Simulation summary

DFT-PBE predicts that the (001) face of tungsten gallium sulfide W4GaS8 (F-43m) (d_slab = 14.7 Å) has a surface formation energy of 0.39 J/m². RPBE gives a Fe-on-Co substitution (FeCo) (site 2 of 2) in cobalt nickel silicide Co3NiSi8 (Fmmm) (substituted fraction x = 1/6) (remark: doubtful: it includes the strain energy of another functional's geometry) an energy of substitution of 0.59 eV. DFT-PBE predicts that anti-NiAs-type niobium nitride (10-10) (d_slab = 10.2 Å) has a workfunction of 3.12 eV. Experimentally, NbN (phase not stated) has a work function of 3.92 eV. vdW-DF2 predicts that a Ni-on-Pd substitution (NiPd) in B2 LiPd (substituted fraction x = 1/16) has a D(E) averaged from about 0.4 eV below to about 0.4 eV above EF of 0.335 states/eV per atom. DFT-PBEsol gives the (100) face of silver sulphide (Ag2S) (Cmcm) (d_slab = 7.0 Å) an average nearest-neighbor distance of 2.409 angstrom, a distance between the top and bottom atomic planes of the slab of 6.152 angstrom and a smallest interatomic separation of 2.351 angstrom. PBE0@PBE gives BaCdAsF (100) (P4/nmm) (d_slab = 6.6 Å) a CBM depth below vacuum of 2.30 eV. DFT-PBE gives zinc metasilicate (ZnSiO3) (C2/m) (remark: without LO-TO splitting) a highest optical phonon frequency at Γ of 884 cm-1. RPBE predicts that CaF2-type cobalt disilicide has a D(E) averaged from about 0.2 eV below to about 0.2 eV above EF of 0.342 states/eV per atom and a ⟨vF⟩ of 7.450 10⁵ m/s.